Calculated properties

Calculations on trigonal Ga₂SSb₂Se₅ [P3̄m1, No. 164] with r2SCAN+D3(BJ) yield a volume per atom of 23.7 Å³/atom. Calculations on trigonal SSe₃Sn₃Te₂ [P3m1, No. 156] with DFT-LDA (remark: doubtful: it includes the strain energy of another functional's geometry) yield a formation energy of -0.24 eV atom⁻¹.